DFT results

Within r²SCAN+rVV10, an O atom (bonded to N, and to Al of the surface) of intact adsorbed NO on bare Al(111) (coverage 0.91 per nm²) (remark: at best metastable, as a reacted form is lower) is found to have a bond distance R(O–N) of 1.46 Å, an interatomic distance of the O-Al bond (adsorbate to substrate) of 1.77 Å and a Δz above the uppermost heavy atom of the adsorbate-free surface of 1.8 Å.